First-principles data

| Formula | System | Method | O-Si bond length in the transition state (breaking bond) [Å] | ν_imag of the transition state (magnitude, slab frozen) [cm-1] | Transition-state net Bader charge of the adsorbate [e] | ZPE(TS) − ZPE(reactant state) [eV] |
|---|---|---|---|---|---|---|
| reaction SiH3OC(CH3)(CHC(CH3)(O))* → acac* + SiH3* on Ni/Si-terminated NiSi(010) (axes b < a < c) | acac: acetylacetonate | rev-vdW-DF2 | 2.31 | 142 | -1.86 | 0.00 |